Computed values

crystal & space group & system & functional & remark & result \\
\hline
BiSbTe3 & R3m, #160 & ultrathin sheet, 1L nanosheet & r2SCAN+rVV10 & doubtful & CBM depth below vacuum 4.2 eV \\
In4SbAs3 & P-43m, #215 & - & PBEsol & doubtful: the k-mesh, or the interpolation on it, may be too coarse & polycrystalline shear modulus in the Voigt-Reuss-Hill approximation 16.52 GPa; E_VRH 44.77 GPa; ν_H 0.355; theoretical Vickers hardness (H_v, empirical model) 2.495 GPa; polycrystalline longitudinal elastic wave velocity v_l 3.619 km s⁻¹; polycrystalline transverse sound velocity 1.716 km s⁻¹ \\
Cd4S3Se & Pmm2, #25 & Mn-for-Cd substitution (next to 4 S), substituted fraction x = 1/16 & PET-OMat-S (machine-learned potential) & - & substitutional energy 0.2 eV \\
WMoS4 & R3m, #160 & neutral Mo vacancy, simulation box of 24 atoms & PBE+D3(BJ) & - & average nearest-neighbor outward relaxation at the defect site -0.018 Å; largest host-atom relaxation distance 0.039 Å \\